First-principles data

WC-type MoN (P-6m2) by DFT (PBEsol) -> elastic modulus C13 240.8 GPa, elastic modulus C33 782.2 GPa, elastic modulus C44 133.6 GPa, Poisson's ratio (Voigt–Reuss–Hill average) 0.289, longitudinal acoustic velocity (polycrystalline average) 8.253 km/s, transverse elastic wave velocity in the polycrystal 4.498 km/s
Al2 Ca1 Te4 (I422) by DFT (PBEsol) -> elastic modulus C13 17.36 GPa, elastic modulus C33 86.12 GPa, elastic modulus C44 20.95 GPa, Poisson's ratio (Voigt–Reuss–Hill average) 0.274
Ni2 Sc1 Zn1 (P4/mmm) by DFT (PBEsol) -> elastic modulus C13 108.5 GPa, elastic modulus C33 211.9 GPa, elastic modulus C44 62.96 GPa, Poisson's ratio (Voigt–Reuss–Hill average) 0.347
NbNi4 (R-3m) by DFT (PBEsol) -> elastic modulus C13 125.6 GPa, elastic modulus C33 376.9 GPa, elastic modulus C44 74.02 GPa, highest spin moment of any atom 0.606 Bohr magnetons, Poisson's ratio (Voigt–Reuss–Hill average) 0.370, longitudinal acoustic velocity (polycrystalline average) 5.492 km/s
Al3 Mn2 Ni1 (P4/mmm) by DFT (PBEsol) -> elastic modulus C13 124.6 GPa, elastic modulus C33 157.4 GPa, elastic modulus C44 136.1 GPa, highest spin moment of any atom 2.138 Bohr magnetons, Poisson's ratio (Voigt–Reuss–Hill average) 0.261, longitudinal acoustic velocity (polycrystalline average) 6.856 km/s
Ag1 Al1 Se4 Si1 (I-4) by DFT (PBEsol) -> elastic modulus C13 32.54 GPa, elastic modulus C33 56.06 GPa, elastic modulus C44 29.63 GPa, Poisson's ratio (Voigt–Reuss–Hill average) 0.270, longitudinal acoustic velocity (polycrystalline average) 3.715 km/s, transverse elastic wave velocity in the polycrystal 2.085 km/s
NbMnPd6 (P4/mmm), at 10 GPa by HSE06 hybrid DFT -> elastic modulus C13 179.6 GPa, elastic modulus C33 316.1 GPa, elastic modulus C44 128.2 GPa, highest spin moment of any atom 4.496 Bohr magnetons, Poisson's ratio (Voigt–Reuss–Hill average) 0.304, longitudinal acoustic velocity (polycrystalline average) 5.665 km/s
Mg2 Se4 Sn1 (I-42m) by SG4 -> elastic modulus C13 23.08 GPa, elastic modulus C33 32.37 GPa, elastic modulus C44 19.21 GPa, Poisson's ratio (Voigt–Reuss–Hill average) 0.311, longitudinal acoustic velocity (polycrystalline average) 3.022 km/s, transverse elastic wave velocity in the polycrystal 1.584 km/s
AuSi (P63/mmc) by DFT (PBEsol) -> elastic modulus C13 87.66 GPa, elastic modulus C33 241.9 GPa, elastic modulus C44 12.87 GPa, Poisson's ratio (Voigt–Reuss–Hill average) 0.419, longitudinal acoustic velocity (polycrystalline average) 3.788 km/s, transverse elastic wave velocity in the polycrystal 1.413 km/s
S1 V1 (I41md) by r2SCAN meta-GGA -> elastic modulus C13 96.99 GPa, elastic modulus C33 294.1 GPa, elastic modulus C44 108.3 GPa, Poisson's ratio (Voigt–Reuss–Hill average) 0.226, longitudinal acoustic velocity (polycrystalline average) 7.996 km/s, transverse elastic wave velocity in the polycrystal 4.755 km/s
Mg1 N4 Sc2 Si1 (I-42m) by r2SCAN meta-GGA -> elastic modulus C13 141.2 GPa, elastic modulus C33 187.1 GPa, elastic modulus C44 84.19 GPa, Poisson's ratio (Voigt–Reuss–Hill average) 0.336, longitudinal acoustic velocity (polycrystalline average) 8.531 km/s, transverse elastic wave velocity in the polycrystal 4.243 km/s
CeRuAsO (P4/nmm) by r2SCAN meta-GGA -> elastic modulus C13 73.03 GPa, elastic modulus C33 107.0 GPa, elastic modulus C44 49.92 GPa, highest spin moment of any atom 0.725 Bohr magnetons, Poisson's ratio (Voigt–Reuss–Hill average) 0.273, longitudinal acoustic velocity (polycrystalline average) 4.752 km/s